formula & theory & remark & E_ads (vs. isolated atom, negative = bound) [eV] \\
\hline
lone Cl ad-atom on Cu(100) & GGA-PBEsol & not checked against measurements & -3.765 \\